Simulation summary

| Formula | Space group | Theory | E_form [eV atom⁻¹] |
|---|---|---|---|
| As3RbZn4 | P4/mmm, no. 123 | r²SCAN+rVV10 | -0.38 |